- elementary step Mo(OH)Cl₄* → MoCl₄* + OH* over Mo/Si-terminated MoSi₂(110) (tetragonal phase): rev-vdW-DF2 (remark: this method missed its lab check) activation energy (E_a) relative to the adsorbed reactant state 0.84 eV
- amorphous oxide with a metal composition of In:Ga:Zn = 2:3:1, Ga atom (bonded to 4 O; 3.34 Å from the defect) at interstitial H (charge +1; as a hydroxyl; nearest metals Ga at 2.5 Å, Ga at 2.6 Å, Ga at 2.6 Å, Zn at 2.7 Å and In at 2.8 Å): LAK on r2SCAN geometries (remark: such values missed their lab check; a learned potential made the glass; the sign means little, as η is near 1) C_Q(⁷¹Ga) -14.3 MHz
- loss of one H atom from adsorbed HCHO to the Ru(0001) surface, leaving HCO* and H*, at a CO precoverage of 9.8 per nm², lateral cell area: 1.02 nm²: harmonic transition-state theory on r2SCAN+rVV10//rev-vdW-DF2 (remark: the same calculation in rev-vdW-DF2 missed its lab check on clean surfaces' barriers) 200 °C forward rate constant, log10(k/s⁻¹) 10.0, 300 °C forward rate constant, log10(k/s⁻¹) 10.4, 400 °C forward rate constant, log10(k/s⁻¹) 10.7, common logarithm of the rate constant of the back reaction in s⁻¹ per site, at 300 °C and unit coverages 6.4
- low-k organosilicate glass (SiCOH) with a 1:1 CH3:Si ratio (Si₂₂C₂₂O₃₃H₆₆ supercell), reaction Si-CH3 + CH3OH → Si-OCH3 + CH4 of one molecule with one Si-CH3 bond, attack at the Si of one SiO3C1 unit, 1.85 Å bond picked for low final-state energy, leaving C attached to 3 H and 1 Si at 111°, 111° and 112° to this bond: PBE0-D3(BJ) on r2SCAN+rVV10 geometries (remark: barely checked against measurements; the glass is a bond-switching model; probably about 0.2 eV too low, to judge by coupled cluster on molecules) E(TS) − E(free molecule) − E(empty glass) 1.74 eV, activation energy relative to the molecule's lowest-energy state next to the bond 1.73 eV